With LAK, we obtain for Ta3Nb3S8 (Pm) (remark: doubtful: it includes the strain energy of another functional's geometry) a mixing energy relative to Nb3S4 and Ta3S4 in the P63/m structure of -5.983 meV/atom.